Computed values

crystal & symmetry & system & theory & remark & d$_{min}$(Cd-Te) at the Cd core [angstrom] & largest Cd–Te bond distance at the Cd core [angstrom] \\
\hline
CdTe & F-43m & 30° Shockley partial, Burgers vector 1/6⟨112⟩, line along ⟨110⟩, glide plane (111), core structure: glide set, unreconstructed, dipole array with cores 22 Å apart & r²SCAN & not checked against measurements & 2.75 & 2.91 \\